Simulation summary

hydroxylated α-cristobalite SiO₂(101) (single silanols, 4.9 OH/nm²), band of the Si-O stretch of OH bonded to Si (mixed with the bend of OH bonded to Si; motion of the slab's own bonds; the lower in wavenumber of 2 such; 3 modes per cell) at the reacting site before the step O-SiMe3* + [AlMe2(OiPr)]2 → O-Al2Me3(OiPr)2* + SiMe4 (earlier: SiMe3(NMe2) binds at O-H and loses NMe2 as HNMe2), simulation cell of 1.6 nm²; PBEsol (remark: not checked against measurements); surface-normal component of the infrared intensity per cell 340 km/mol
As1 B1 (F4̄3m, No. 216), substitutional Ga solute on the B site at a coherent (111) twin boundary, ortho-twin, in the 0 charge state; r2SCAN (VASP) (remark: not checked against measurements); segregation energy at the site closest to the fault plane (negative = bound) -0.097 eV
B-Y co-doped wurtzite AlN with 8.33% B and 8.33% Y on the cation sites, relaxed lattice parameters and positions (zero stress), one Al₄₀B₄Y₄N₄₈ SQS, no configurational averaging; r2SCAN+rVV10; average Bader charge of Al 2.50 e
reaction Ir(EtCp)(cod)* → Ir(cyclo[C(CHCH3)CHCHCHCH])(cod)* + H* on Ir(211) precovered with 1.1 (EtCp) per nm², 1.82 nm² cell, cod: 1,5-cyclooctadiene; rev-vdW-DF2 (remark: the layer rearranges into a higher form than its reference, and a lower one may exist; the search may have missed a lower arrangement of the layer); length of the breaking C-H bond in the transition state 1.47 Å; imaginary frequency of the transition state (magnitude, rigid slab) 636 cm⁻¹; Bader charge on the adsorbate in the transition state (net) -0.28 e; zero-point vibrational energy correction to the forward reaction barrier -0.13 eV
interstitial oxygen near the interface between amorphous HfO₂ and the underlying amorphous Al₂O₃, 1.7 Å from interface 1 in a-Al₂O₃, coordinated by 2 Al and 1 Hf in the +2 charge state and by 3 Al in the -2 charge state; HISS (remark: one site in one model; includes a wider rearrangement of the stack; its depth differs with its charge; the same calculation in HSE06 missed its lab check); effective electron correlation energy, U_eff, of the defect in charge state -1 -0.98 eV
thermal ALD of HfSi on Si-terminated HfSi(210) (axes b < c < a) from HfCpCl3, then SiH2Cl2, doses: 10 Pa for 2 s then 100 Pa for 10 s, with 5 s purges; a mean-field microkinetic model on optB88-vdW//rev-vdW-DF2 (worse than guessing on published processes) (remark: this model missed its lab check; the model has no sink for the precursor's carbon, so any that stays limits growth; no growth of HfSi, with solid SiC favoured; that may be false, as this functional puts deposition too far uphill); net Hf atom uptake per ALD cycle at 100 °C 0.00 atoms/nm²; net Si atom uptake per ALD cycle at 100 °C 0.00 atoms/nm²; net Hf atom uptake per ALD cycle at 300 °C 0.00 atoms/nm²; net Si atom uptake per ALD cycle at 300 °C 0.00 atoms/nm²; net Hf atom uptake per ALD cycle at 400 °C 0.00 atoms/nm²; net Si atom uptake per ALD cycle at 400 °C 0.00 atoms/nm²
rock-salt PbSe (Fm-3m), Er replacing Pb, using elemental reference phases for the atomic chemical potentials; r2SCAN+rVV10 with HSE06 band edges (remark: the guest's 4f shell is frozen; not checked against measurements); formation energy for EF in the middle of the band gap -3.62 eV; lowest-formation-energy charge state at midgap 1 e
wurtzite AlN (P63mc), Pd on Al's site, charge -1, spin 1, about Cs symmetry, nucleus: Pd with 4 N at 2.13 to 2.16 Å, part of the defect and with the most spin; HSE06 (remark: transition-metal guests' couplings missed their lab check; the orbital term is left out, and may be large); isotropic ¹⁰⁵Pd hyperfine coupling a 69.0 MHz; Pd-105 anisotropic hf coupling b (A_parallel = a_iso + 2b) -11.0 MHz
bare monoclinic ZrO₂(001) substrate, ordered monolayer of the amine C18H39N (R-NH2 → RNH2*, R = octadecyl); BEEF-vdW on rev-vdW-DF2 geometries (remark: this kind of calculation missed its lab check; at one density or more, includes a rearrangement of the surface); preferred areal density based on per-molecule energy (2.48 versus 3.73) 2.48 molecules/nm²
Al(CH3)3 adsorbed on Al-terminated RuAl(100) precovered with 1.9 chd per nm², 1.61 nm² cell, chd: 1,3-cyclohexadiene; optB88-vdW//rev-vdW-DF2 (remark: the same calculation in rev-vdW-DF2 missed its lab check on clean surfaces); adsorption energy E_ads (negative = bound) -1.56 eV
W vacancy near the interface of amorphous HfO₂ on monolayer WSe₂, 3.2 Å deep in single-layer WSe₂ (interface 1), Se-coordinated site, CN = 6; HSE06+D3(BJ) (remark: one site in one model; the defect moves or rebonds away from this site); total spin magnetic moment (q = +3) 1 μB; minimum Se–Se distance across the vacancy (q = +3) 3.01 Å; largest local magnetic moment by Hirshfeld analysis, on Se, charge state +3 0.50 μB
β-Si₃N₄(0001) with NH₂ and NH coverages of 6.0 and 6.0 nm⁻², band of the wag of NH2 bonded to Hf and Si (mixed with the skeletal bend at Si bonded to four N; the lower in wavenumber of 2 such; one mode per cell) at the reacting site before the step N-H* + N-Hf(NH2)3* → (N)2Hf(NH2)2* + NH3 (earlier: HfCl4 binds at N-H and loses Cl as HCl, then NH3 replaces the grafted group's Cl with NH2, releasing HCl (three times)), simulation cell of 1.5 nm²; r2SCAN+rVV10 (remark: such values missed their lab check in r2SCAN+rVV10; less sure, as it couples to atoms that were held); ν̃_harm 772 cm⁻¹
V_O defect in the interface region of HfSiO₄ on Si(001), 0.9 Å into the amorphous HfSiO4 from interface 1, the upper (001) face of Si against HfSiO4, total charge 0, reaction: Si-Si + H2 → Si-H + H-Si; HSE06 (remark: one path at one site in one model; not checked against measurements); EIS relative to neutral site + H₂(g) 0.27 eV; ΔETS vs. neutral site + H₂(g) 1.70 eV; ΔEFS vs. neutral site + H₂(g) -0.39 eV
O/Mo(110) (2×1), θ = 0.5 ML, threefold-hollow adsorption, one impact of a neutral 15 eV Ar atom, θ = 0°, impact point 0.1 Å from the topmost atom, O, trajectory 0.10 Å from O sitting 1.1 Å above the top and 1.65 Å from top-level Mo, T = 0 K, depth measured downward from the host's top atom, negative above it; r2SCAN molecular dynamics (remark: one trajectory, not a mean); potential energy change at 1.3 fs -0.02 eV; potential energy change at 8.9 fs 0.11 eV; potential energy change at 16.7 fs 1.52 eV; potential energy change at 25.7 fs 6.28 eV; potential energy change at 27.9 fs 6.95 eV; potential energy change at 55.3 fs 5.31 eV
H at the Σ11 (113)[1-10] symmetric tilt grain boundary in fcc Au, one solute atom per 0.71 nm²; RPBE (remark: the same calculation in r2SCAN missed its lab check); segregation energy at the most stable site, relative to an interstitial site in bulk Au (negative = favorable segregation) -0.21 eV
bare C-type (bixbyite) In₂O₃(111), etch step *OH + *OH → *O + H2O(g) (H2O forming from OH and a neighbouring OH; once the site has reacted with 2 HCl), in-plane cell area of 1.78 nm²; RPBE//r2SCAN+rVV10 (remark: not checked against measurements; the initial surface may have a lower form; the product is barely a minimum); reaction energy to the adsorbed final state, before desorption 1.32 eV
orthorhombic Sb2Se3 (Pnma), interstitial Cl; DD-RSH-CAM; nearest-neighbor Cl-Sb distance (charge state -1) 2.82 Å
acid-assisted Si–H hydrolysis of SiF₃-H in water (acid: H₃O⁺), 3 additional explicit waters, etchant concentration 1 mol/L, associative mechanism, alternative to the lowest-energy path located; r2SCAN-D4/SMD//B3LYP-D4 (remark: this method missed its lab check; probably too high, as the hydronium must stay beside the bond); Gibbs free energy of activation ΔG‡ at 25 °C for the greatest climb from the reactants or any previously reached minimum 85.2 kJ/mol
hydroxylated monoclinic HfO₂(1̄11) with terminal and bridging OH densities of 2.3 and 2.3 nm⁻² respectively, band of the symmetric Hf-O stretch of OH bonded to two Hf (one mode per cell) at the reacting site after the step O-H* + MoOCl4 → O-MoOCl3* + HCl, simulation cell of 1.3 nm²; PBEsol (remark: not checked against measurements; other bonds also changed, which the equation doesn't show; the product may have lower forms; less sure, as it couples to atoms that were held; rough, from few k-points); in-plane IR intensity per cell (x + y) 35 km/mol
amorphous Ga-Zn-O with Ga:Zn = 2:1, O atom (bonded to 3 Ga; to 2 Ga and 1 Zn without the defect; 1.71 Å from the defect) at interstitial H (charge -1; as a hydroxyl; nearest metals Ga at 2.4 Å, Ga at 2.4 Å, Ga at 2.6 Å, Ga at 2.9 Å and Ga at 3.0 Å); r2SCAN (remark: such values missed their lab check; a learned potential made the glass; metals trap two of the electrons; includes a lasting rearrangement of the glass); C_Q(¹⁷O) 3.11 MHz; asymmetry ηQ of the quadrupole coupling tensor 0.77
fcc Co, Pt_Co center; RPBE (remark: this method missed its lab check); diagonal component of the isotropic elastic dipole tensor, P11 = P22 = P33 (positive for lattice expansion) 6.7 eV
amorphous Si₃₀B₈O₇₂ (borosilicate glass, 4 B : 15 Si), reaction Si-O + NH3 → Si-NH2 + H-O of one molecule with one Si-O bond, lowest located in a site search for this bond type; r2SCAN+rVV10 (remark: barely checked against measurements; the glass is a bond-switching model; probably about 0.2 eV too low, to judge by coupled cluster on molecules); E(TS) − E(free molecule) − E(empty glass) 0.27 eV
O1 Sr1 (Fm3̄m, No. 225), brittle cleavage parallel to the (111) crystallographic plane, cleavage between adjacent Sr and O planes spaced 1.49 Å apart; r2SCAN (remark: not checked against measurements); σ_max of the rigid traction–separation curve 42.2 GPa; crack opening at the maximum of the traction–separation curve 0.98 Å
reaction Al(CH3CH(CH2)CH3)3* → Al(CH3CH(CH2)CH3)2* + CH3CH(CH2)CH3* on Al-terminated θ-CuAl2(001) precovered with 7.1 Cl per nm², A = 1.83 nm²; rev-vdW-DF2 (remark: this method missed its lab check on clean surfaces' barriers; the surface itself rearranges; the layer rearranges into a higher form than its reference, and a lower one may exist; any barrier to entering the layer is left out); apparent activation energy relative to the gas-phase reactant -0.14 eV